Calculated properties

[r²SCAN+SOC] tetragonal Mg₂TiIr₅B₂ in P4/mbm, C on the B site, 1 in 8: mean density of states in a window of roughly ±0.4 eV centred on EF = 0.187 states/eV per atom
[hybrid DFT (HSE06)] beta-MoGe2 in I4/mmm, Pt substituting for Ge, 1 in 18: mean density of states in a window of roughly ±0.4 eV centred on EF = 0.287 states/eV per atom
[DFT (r2SCAN)] Nb8Ru in I4/mmm: mean density of states in a window of roughly ±0.4 eV centred on EF = 0.966 states/eV per atom
[DFT (PBEsol)] tetragonal HfTiMoNi in P4mm, neutral Ti monovacancy, 32-atom cell: mean density of states in a window of roughly ±0.4 eV centred on EF = 0.897 states/eV per atom
[r²SCAN+rVV10] delafossite PtCoO₂, Mn on the Co site, 1 in 7: mean density of states in a window of roughly ±0.4 eV centred on EF = 0.264 states/eV per atom, DOS spin polarization near EF = 32.80 %, total spin moment per cell = 3.872 μB, maximum spin magnetic moment on a single atom = 3.303 μB
[DFT (r2SCAN)] hexagonal pentavanadium trisilicide, Nb on the vanadium site (15-fold site), 1 in 20 (remark: doubtful): mean density of states in a window of roughly ±0.4 eV centred on EF = 0.691 states/eV per atom
[HSE03] tetragonal SrRhPF in P4/nmm, In on the Rh site, 1 in 8: mean density of states in a window of roughly ±0.4 eV centred on EF = 0.264 states/eV per atom
[SOGGA] tetragonal Sr₂CaCu₂ in P4/mbm, neutral B interstitial defect, 30-atom cell: mean density of states in a window of roughly ±0.4 eV centred on EF = 0.678 states/eV per atom
[r²SCAN+SOC] tetragonal Sr₂Ti₂O₅ in P4/mmm, neutral Sr monovacancy (8-fold site), 36-atom cell: mean density of states in a window of roughly ±0.4 eV centred on EF = 0.355 states/eV per atom
[DFT (r2SCAN)] orthorhombic Ca₅InSi₂ in Fmmm (remark: doubtful: the average over energy may be far from the value at the Fermi level itself, and can even change the other way): mean density of states in a window of roughly ±0.4 eV centred on EF = 0.564 states/eV per atom
[AM05] rhombohedral B₆C in R3̄m, Ge on the B site (next to 1 C), 1 in 48: mean density of states in a window of roughly ±0.4 eV centred on EF = 0.085 states/eV per atom
[r²SCAN+SOC] SnNi3S2Se2 in C2, neutral S vacancy, 32-atom cell: mean density of states in a window of roughly ±0.4 eV centred on EF = 0.796 states/eV per atom